Ge4C (R-3m) was studied in vdW-DF2, where its electronic DOS in a window of about ±0.2 eV centered on the Fermi energy equals 0.067 states/eV per atom.

tetragonal NaZnAsO4 (#82) was studied in HSEsol, where its computed min. direct gap equals 5.029 eV.

The (11-20) surface of hexagonal CaZnPH (#186) (9.9 Å film) was studied in r²SCAN+rVV10, where its ionisation energy equals 4.3 eV.

cubic magnesium rhodium arsenide Mg4Rh7As6 (#229) was studied in GGA-PBEsol, where its electronic DOS in a window of about ±0.4 eV centered on the Fermi energy equals 0.346 states/eV per atom.

Sb substituting for Sn in Cu3Sn2Bi (P63/mmc) (1 in 12) was studied in r²SCAN, where its substitutional energy equals 0.0 eV.

Within GGA-PBEsol, a Li_Na center in monoclinic NaNiSO4F (#15) (1 in 4) (remark: not the ground state) is found to have a net spin magnetic moment per cell of 8 μB and a largest on-site spin moment of 1.637 μB.

Within WC, a neutral V_Sr center in tetragonal Li2SrSiO4 (#121) (32-atom cell) is found to have a net spin magnetic moment per cell of 2 μB and a largest on-site spin moment of 0.246 μB.

Within LDA, the (11-20) surface of trigonal magnesium yttrium nickel silicide MgYNi2Si2 (#164) (8.1 Å film) is found to have an electronic DOS in a window of about ±0.2 eV centered on the Fermi energy of 0.657 states/eV per atom.

A Pt_Cu center in trigonal intermetallic AuCu2InSn4 (#164) (1 in 8) was studied in r²SCAN, where its electronic DOS in a window of about ±0.4 eV centered on the Fermi energy equals 0.403 states/eV per atom.

Within r²SCAN+SOC, a neutral V_Ru center in tetragonal intermetallic ZrRu2Sn (#123) (32-atom cell, from the pure elements) is found to have a defect formation energy of 1.5 eV.

Within r²SCAN, MnFePt3Ni3 (P-4m2) is found to have an electronic DOS in a window of about ±0.4 eV centered on the Fermi energy of 0.474 states/eV per atom, a spin polarization near EF of -31.41 % and a largest on-site spin moment of 3.991 μB.

orthorhombic CdHg2STe2 (#36) was studied in TASK, where its computed min. direct gap equals 0.642 eV.

Within optPBE-vdW, a Ge_Ga center (site 2 of 2) in triclinic ordered AgCd0.5Zn1.5GaS4 (#1) (1 in 4) is found to have a net spin magnetic moment per cell of 0.922 μB and a largest on-site spin moment of 0.168 μB.

A neutral Ti-on-Pt antisite in TiIrPt2 (P4/mmm) (32-atom cell, from the pure elements) was studied in r²SCAN-L (remark: doubtful: it includes the strain energy of another functional's geometry), where its defect formation energy equals -0.5 eV.

Within LDA, a Sn_Ga center in hexagonal vanadium gallium carbide V3GaC2 (#194) (1 in 8) is found to have an electronic DOS in a window of about ±0.4 eV centered on the Fermi energy of 0.591 states/eV per atom.

The (010) surface of monoclinic strontium tantalum fluoride SrTaF7 (#11) (10.8 Å film) was studied in HSE, where its computed min. direct gap equals 7.511 eV.

Within LDA, rhombohedral ordered Sn0.25Ge0.75 (#148) (remark: doubtful: it includes the strain energy of another functional's geometry) is found to have a ΔHf of 0.1 eV/atom.

tetragonal ordered Ba0.75Ca0.25MgPH (#107) was studied in HSE03, where its computed band gap equals 2.0 eV.

A Ta_In center in cubic intermetallic PdIn (#221) (1 in 16) was studied in r²SCAN, where its cell parameter a equals 3.267 Å, its mean dopant–neighbour distance over the 8 closest atoms equals 2.722 Å and its ΔV_atom/V_atom equals 0.082 %.

A neutral He_i center in hexagonal intermetallic LaAgCuZn3 (#187) (36-atom cell) was studied in r²SCAN, where its electronic DOS in a window of about ±0.4 eV centered on the Fermi energy equals 0.424 states/eV per atom.

Within BLYP, a Cs_Rb center in tetragonal rubidium mercury tin telluride Rb2HgSnTe4 (#121) (1 in 8) is found to have a computed largest energy gap near the Fermi level of 0.564 eV and a computed HOMO-LUMO energy gap ΔEHL of 0.564 eV.

Within PET-OMat-S (machine-learned potential), orthorhombic Al5N4P (#44) is found to have a bulk elastic modulus of 156 GPa.

Within OFR2, an Os_Fe center in orthorhombic intermetallic VFeIrPt (#47) (1 in 8) (remark: doubtful: it includes the strain energy of another functional's geometry) is found to have a substitutional energy of 0.5 eV.

A sheet of monoclinic InGa5Te4S2 (#8) (3 layers) was studied in HISS (remark: doubtful), where its ionisation energy equals 5.8 eV.